r²SCAN+rVV10 run on Ge3TaSb23Se43 (R3) finished: cell volume per atom = 34.7 Å³ per atom